Calculated properties

glaserite-type K3ScV2O8 / DFT-r2SCAN / lowest optical phonon frequency 50 1/cm / width of the negative-permittivity region between 770 and 1250 cm⁻¹ 53.8 1/cm